Computed values

Calculations on a W_In center in zinc indium gallium oxide ZnInGaO4 [R3m, rhombohedral] with DD-RSH-CAM (remark: spin-orbit coupling matters here, and is left out; less sure for a partly filled d or f shell; the host's gap may be too wide) yield a charge-state transition level (+3/+2) referenced to the VBM of 2.85 eV, a charge-state transition level (+3/+2) under the CBM of 1.62 eV, a charge-state transition level (+2/+1) referenced to the VBM of 3.59 eV and a charge-state transition level (+2/+1) under the CBM of 0.87 eV. Calculations on H_i-Cl_O in monoclinic ZrO2 (lowest-energy configuration for each charge state) with r2SCAN meta-GGA (remark: not checked against measurements) yield an acceptor ionization energy (0/−1) of 4.11 eV, a shift per unit pressure of the (0/-1) defect level measured from the valence band edge, E_T − E_V of 18 meV/GPa and a pressure coefficient of the (0/-1) transition level relative to the conduction band, as depth below the CBM of -18 meV/GPa.